First-principles data

PBE predicts that LuIrBeSi2 in I-4m2, tetragonal has an E_f of -0.7 eV per atom.
PBE gives ZrNbW in Imma, orthorhombic a compression modulus of 174 GPa.
r2SCAN+D4 predicts that ScH2(BH4) in Pban, orthorhombic has a calculated energy gap of 0.0 eV.
r2SCAN gives Ni2ZnB in P21/m a compression modulus of 186 GPa.